Computed values

Mg4N2S in R-3m, La on Mg's site
functional: a hydrogen-like model (on r2SCAN+rVV10's band mass)
remark: a hydrogen-like estimate
defect's deepest level by HSE06, from the nearer band edge: 0.02 eV
La's donor level below the conduction-band bottom, by HSE06: 0.02 eV

BiMg3Al5Te9 in Pm, monoclinic, substitutional Br impurity at the Te site (Br_Te)
functional: a hydrogen-like model (on r2SCAN+rVV10's band mass)
remark: a hydrogen-like estimate
defect's deepest level by HSE06, from the nearer band edge: 0.03 eV
Br's donor level below the conduction-band bottom, by HSE06: 0.03 eV

ZnGaAl2SiN5 in P2_1, monoclinic, substitutional Hf impurity at the Al site (Hf_Al)
functional: a hydrogen-like model (on r2SCAN's band mass)
remark: a hydrogen-like estimate
defect's deepest level by HSE06, from the nearer band edge: 0.06 eV
Hf's donor level below the conduction-band bottom, by HSE06: 0.06 eV

SnGeSi2 in I-42d, tetragonal, substitutional P impurity at the Si site (P_Si)
functional: a hydrogen-like model (on r2SCAN's band mass)
remark: a hydrogen-like estimate
defect's deepest level by HSE06, from the nearer band edge: 0.02 eV
P's donor level below the conduction-band bottom, by HSE06: 0.02 eV

tetragonal LiInO2, H in an interstitial position (H_i)
functional: a hydrogen-like model (on r2SCAN+rVV10's band mass)
remark: a hydrogen-like estimate
defect's deepest level by HSE06, from the nearer band edge: 0.01 eV
interstitial hydrogen's donor level below the conduction-band bottom, by HSE06: 0.01 eV

Mg4ZnO5 in Cmcm, orthorhombic, substitutional Al impurity at the Mg site (Al_Mg)
functional: a hydrogen-like model (on r2SCAN's band mass)
remark: a hydrogen-like estimate
defect's deepest level by HSE06, from the nearer band edge: 0.08 eV
Al's donor level below the conduction-band bottom, by HSE06: 0.08 eV

BeCdGe2As4 in I-4, tetragonal, substitutional P impurity at the Ge site (P_Ge)
functional: a hydrogen-like model (on r2SCAN's band mass)
remark: a hydrogen-like estimate
defect's deepest level by HSE06, from the nearer band edge: 0.01 eV
P's donor level below the conduction-band bottom, by HSE06: 0.01 eV

tetragonal Al2S3, substitutional Hf impurity at the Al site (Hf_Al)
functional: the study of a defect in HSE06 (with r2SCAN's lattice and size correction)
defect's deepest level by HSE06, from the nearer band edge: 0.42 eV
Hf's donor level below the conduction-band bottom, by HSE06: 0.42 eV

Ga7As3O18 in P2/m, Hf on Ga's site
functional: a hydrogen-like model (on r2SCAN+rVV10's band mass)
remark: a hydrogen-like estimate
defect's deepest level by HSE06, from the nearer band edge: 0.03 eV
Hf's donor level below the conduction-band bottom, by HSE06: 0.03 eV

SrCaHf2O6 in P21/m, F on O's site
functional: a hydrogen-like model (on r2SCAN+rVV10's band mass)
remark: a hydrogen-like estimate
defect's deepest level by HSE06, from the nearer band edge: 0.01 eV
dopant donor level below the conduction-band bottom, by HSE06: 0.01 eV

ZnGeN2 in Pca2_1, orthorhombic, substitutional Te impurity at the N site (Te_N)
functional: a hydrogen-like model (on r2SCAN's band mass)
remark: a hydrogen-like estimate
defect's deepest level by HSE06, from the nearer band edge: 0.03 eV
Te's donor level below the conduction-band bottom, by HSE06: 0.03 eV

W3MoS8 in P-6m2, F on S's site
functional: the study of a defect in HSE06 (with r2SCAN+rVV10's lattice and size correction)
defect's deepest level by HSE06, from the nearer band edge: 0.36 eV
F's donor level below the conduction-band bottom, by HSE06: 0.85 eV